Simulation summary

α-Al2O3 in R-3c, P on the O site (PO), neutral, 1 unpaired electron, 1e20 defects/cm³, averaged over directions by r2SCAN + T-matrix and Boltzmann transport (remark: this method missed its lab check; leaves out scattering by the defect's spin or reorientation) -> κph at T = 200 K 48.7 W/m·K, κph at T = 400 K 21.9 W/m·K, κph at T = 600 K 15.0 W/m·K
reaction H2* → 2 H* on Al-terminated θ-CuAl2(001) precovered with 15.7 Al per nm², 1.46 nm² cell by harmonic transition-state theory on r2SCAN+rVV10//rev-vdW-DF2 (remark: the same calculation in rev-vdW-DF2 missed its lab check on clean surfaces' barriers; the surface itself rearranges) -> log₁₀(k_−1/s⁻¹), reverse step, per site with θ = 1 for each reacting adsorbate, T = 300 °C 6.0, log10 of the reaction probability per incident gas molecule at 300 °C -6.2
amorphous In-Zn oxide (In:Zn = 1:1), O atom (bonded to 2 In and 2 Zn; 3.06 Å from the defect) at an O vacancy (charge 0; the missing O was bonded to 3 In; nearest metals In at 1.8 Å, In at 1.9 Å, In at 2.7 Å, Zn at 3.0 Å and Zn at 3.3 Å) by r2SCAN meta-GGA (remark: such values missed their lab check; a learned potential made the glass) -> nuclear quadrupole coupling constant C_Q of ¹⁷O 2.98 MHz, quadrupolar asymmetry parameter ηQ 0.69
one Pd atom on free-standing monolayer 1H-MoS2 with one S vacancy in the upper face, at 2% biaxial tension by RPBE on r2SCAN+rVV10 geometries (remark: the same calculation in r2SCAN+rVV10 missed its lab check) -> E_bind at the most favourable binding site, free-atom reference, positive when bound 3.37 eV, relative energy of the permeation transition state (reference: isolated atom) 1.76 eV, ΔE at the most stable site, relative to an adatom on the defect-free sheet -1.73 eV, ETS for penetration vs. adatom on the pristine sheet 3.40 eV